{"formula": "monoclinic Mn4CoGa", "sg": "C2/m, No. 12", "xc": "DFT-PBEsol", "remark": "doubtful", "mean distance from the Co site to its 12 nearest neighbours [Å]": 2.487}